Computed values

O dangling bond (backed by one Si) with F in place of the O near the interface of SiO2 on Si(001) (model 2), 3.8 Å into the amorphous SiO2 from interface 2
functional: HSE
remark: one site in one model; its depth differs with its charge; not checked against measurements
energy of the passivation reaction with F2 and O2 molecules as atom reservoirs, Fermi level at the mid-gap of Si, exothermic < 0: -2.90 eV

O dangling bond (backed by two Hf) with F in place of the O near the interface of amorphous HfO2 on monolayer MoS2, 1.2 Å into the amorphous HfO2 from interface 1
functional: r2SCAN+rVV10
remark: one site in one model; not checked against measurements
passivation reaction energy (negative if exothermic) exchanging atoms with F2 molecules and O2 molecules (Fermi level at mid-gap of monolayer MoS2): -2.76 eV